We ran HSE06 on r2SCAN geometries on an O atom (bonded to 2 Ga and 1 Zn; 3.85 Å from the defect) at interstitial H (charge -1; as a hydroxyl; nearest metals Ga at 2.4 Å, In at 2.6 Å, In at 2.7 Å, Ga at 2.7 Å and Ga at 2.9 Å) in low-density amorphous InGaZnO₄ (5.53 g/cm³) (remark: such values missed their lab check; a learned potential made the glass; metals trap two of the electrons, and in HSE06 such forms are almost never as stable as charge +1) and found that its ¹⁷O quadrupole coupling C_Q (eQV_zz/h) is 6.17 MHz.